Relaxed structures from a DFT study of the gas-phase ligand exchange MoF5 + SiH3N(CH3)2 → Mo(N(CH3)2)F4 + SiH3F

They can include metastable forms and fragments. Learned potentials proposed many of the starting structures.

The reactants' complex (2 C, 5 F, 9 H, 1 Mo, 1 N and 1 Si atoms, doublet), relaxed in ωB97X-D3(BJ):
19
pbc="F F F"
Mo 1.69 0.311 0.819
F 3.31 0.678 1.625
F 0.992 1.983 1.065
F 1.935 -1.449 0.351
F 2.375 0.786 -0.868
F 0.97 -0.291 2.45
C -0.504 0.966 -1.269
H 0.265 0.78 -2.029
H -1.506 0.848 -1.714
H -0.394 1.996 -0.903
N -0.334 0.016 -0.136
C -1.408 0.253 0.869
H -2.398 0.147 0.395
H -1.312 1.269 1.275
H -1.31 -0.465 1.692
Si -0.522 -1.66 -0.776
H 0.484 -1.879 -1.831
H -1.886 -1.681 -1.365
H -0.448 -2.608 0.351
